Computed values

clean Mo(110), Cl atom (in ClSi; bonded to Si; one of 2 alike) of reacted Si2Cl6 (split into 2 × ClSi (on Mo) and 4 × Cl (on Mo)), 0.89 nm⁻² coverage
functional: RPBE ΔSCF on r2SCAN+rVV10 geometries
remark: its lab check passed, but had no case like this; other products may be lower
binding energy of the Cl 2p3/2 photoemission line (zero at the Fermi level, calibrated using one measured line): 199.01 eV

hydroxylated α-Al2O3(0001), with 15.3 bridging OH per nm², Cl atom (in CH3AlCl; bonded to Al; accepting an H bond from O) of the adsorbed product of the step O-H* + AlMe2Cl → O-AlMeCl* + CH4, coverage 0.73 per nm²
functional: PBEsol ΔSCF on r2SCAN+rVV10 geometries
remark: its lab check passed, but had no case like this; the product may have lower forms
Cl 2p3/2 BE (vs. E_vac of the adsorbate-free surface, one-point calibration to experiment): 202.11 eV

clean RuAl(110), Cl atom (bonded to W, and to Al and Ru of the surface) of intact adsorbed WOCl4, 1.00 nm⁻² coverage
functional: r2SCAN ΔSCF on r2SCAN+rVV10 geometries
remark: its lab check passed, but had no case like this; at best metastable, as a reacted form is lower
binding energy of the Cl 2p3/2 photoemission line (zero at the Fermi level, calibrated using one measured line): 198.51 eV

Si(100)-(2×1), with one H on each dimer atom, Cl atom (bonded to Si of the surface) of the adsorbed product of the step Si-H* + MoCl5 → Si-Cl* + MoHCl4, coverage 0.85 per nm²
functional: PBEsol ΔSCF on r2SCAN+rVV10 geometries
remark: the product may have lower forms
Cl 2p3/2 BE (vs. E_vac of the adsorbate-free surface, one-point calibration to experiment): 203.77 eV

O-precovered Ru(0001) (0.25 ML, hcp sites, 2×2), Cl atom (in BCl2; bonded to B) of reacted BCl3 (split into BCl2 (on O and Ru) and Cl (on Ru)), 0.99 nm⁻² coverage
functional: PBEsol ΔSCF on r2SCAN+rVV10 geometries
remark: its lab check passed, but had no case like this; other products may be lower
binding energy of the Cl 2p3/2 photoemission line (zero at the Fermi level, calibrated using one measured line): 199.58 eV

dried a-SiO2 with strained, exposed Si atoms and 1.4 free OH groups per nm², Cl atom (in Cl3Zr; bonded to Zr; one of 3 alike) of reacted ZrCl4 (split into Cl3Zr (on O) and Cl (on Si)), 0.69 nm⁻² coverage
functional: r2SCAN ΔSCF on r2SCAN+rVV10 geometries
remark: its lab check passed, but had no case like this; one small patch, and a learned potential made the glass; the surface is metastable, as it has a lower form; other products may be lower
Cl 2p3/2 BE (vs. E_vac of the adsorbate-free surface, one-point calibration to experiment): 205.22 eV

bare Pt(111), Cl atom (bonded to 3 Pt of the surface; one of 2 alike) of the adsorbed product of the step MoO2Cl* → MoO2* + Cl* (earlier: MoO2Cl2 dissociates at its bond to Cl), coverage 0.94 per nm²
functional: r2SCAN ΔSCF on r2SCAN+rVV10 geometries
remark: its lab check passed, but had no case like this; the program warned about the relaxation's electronic state; the product may have lower forms
binding energy of the Cl 2p3/2 photoemission line (zero at the Fermi level, calibrated using one measured line): 198.32 eV

hydroxylated monoclinic HfO2 (-111) facet with 2.3 terminal OH and 2.3 μ-OH groups per nm², Cl atom (bonded to Hf of the surface; accepting an H bond from O) of reacted Si2Cl6 (split into Cl5Si2 (on Hf and O) and Cl (on Hf)), 0.76 nm⁻² coverage
functional: HSE06 ΔSCF on r2SCAN+rVV10 geometries
remark: its lab check passed, but had no case like this; other products may be lower
Cl 2p3/2 BE (vs. E_vac of the adsorbate-free surface, one-point calibration to experiment): 202.70 eV

clean Al(111), Cl atom (bonded to Ti, and to Al of the surface; one of 2 alike) of intact adsorbed TiCl4, 0.91 nm⁻² coverage
functional: RPBE ΔSCF on r2SCAN+rVV10 geometries
remark: its lab check passed, but had no case like this
binding energy of the Cl 2p3/2 photoemission line (zero at the Fermi level, calibrated using one measured line): 198.82 eV

monoclinic ZrO2(-111) hydroxylated to 4.5 bridged OH groups/nm², Cl atom (in Cl2HHfO; bonded to Hf) of the adsorbed product of the step O-HfCl3* + H2O → O-HfCl2(OH)* + HCl (earlier: HfCl4 binds at O-H and loses Cl as HCl), 0.75 nm⁻² coverage
functional: HSE06 ΔSCF on r2SCAN+rVV10 geometries
remark: its lab check passed, but had no case like this; the product may have lower forms
Cl 2p3/2 BE (vs. E_vac of the adsorbate-free surface, one-point calibration to experiment): 203.12 eV

NH2/NH-terminated β-Si3N4(0001) with 6.0 NH2 nm⁻² and 6.0 NH nm⁻², Cl atom (bonded to In; one of 3 alike) of intact adsorbed InCl3, 0.67 nm⁻² coverage
functional: r2SCAN ΔSCF on r2SCAN+rVV10 geometries
remark: its lab check passed, but had no case like this
Cl 2p3/2 BE (vs. E_vac of the adsorbate-free surface, one-point calibration to experiment): 202.92 eV

clean CoSi2(111) with the surface stacking sequence Si/Co/Si, Cl atom (bonded to Si and Co of the surface; one of 2 alike) of reacted SiCl4 (split into Cl2Si (on Co) and 2 × Cl (on Co and Si)), 0.91 nm⁻² coverage
functional: r2SCAN ΔSCF on r2SCAN+rVV10 geometries
remark: its lab check passed, but had no case like this; other products may be lower
binding energy of the Cl 2p3/2 photoemission line (zero at the Fermi level, calibrated using one measured line): 198.74 eV

clean TiN(100), Cl atom (bonded to Si) of intact adsorbed Si2Cl6, 0.86 nm⁻² coverage
functional: RPBE ΔSCF on r2SCAN+rVV10 geometries
remark: its lab check passed, but had no case like this; partly dissociated, with a bond stretched by over 18%; a charge-transfer final state, so the main line may lie higher
binding energy of the Cl 2p3/2 photoemission line (zero at the Fermi level, calibrated using one measured line): 199.47 eV

amorphous InGaZnO4 with 6.9 OH per nm², Cl atom (in ClH2Si; bonded to Si) of reacted SiH2Cl2 (split into ClH2Si (on O) and Cl (on Ga)), coverage 0.86 per nm²
functional: r2SCAN ΔSCF on r2SCAN+rVV10 geometries
remark: its lab check passed, but had no case like this; one small patch, and a learned potential made the glass; the surface is metastable, as it has a lower form; other products may be lower
Cl 2p3/2 BE (vs. E_vac of the adsorbate-free surface, one-point calibration to experiment): 204.58 eV

bare Rh(111), Cl atom (bonded to Si, and to Rh of the surface; one of 3 alike) of intact adsorbed SiCl4, coverage 1.01 per nm²
functional: RPBE ΔSCF on r2SCAN+rVV10 geometries
remark: its lab check passed, but had no case like this; at best metastable, as a reacted form is lower
binding energy of the Cl 2p3/2 photoemission line (zero at the Fermi level, calibrated using one measured line): 200.36 eV

SiO2/Si(001), added Cl atom (bonded to 1 Si at 2.06 Å; 0.8 Å into the amorphous SiO2 from the interface) at a Si dangling bond (backed by three Si, a model of the Pb1 centre) with added Cl (charge 0; at the interface) in a stack
functional: r2SCAN ΔSCF on HSE06 geometries
remark: atoms' shifts narrowly missed their lab check; one small model of the interface
Cl 2p3/2 core-electron binding energy (CEBE) from the Si VBM, anchored to one measured line: 198.69 eV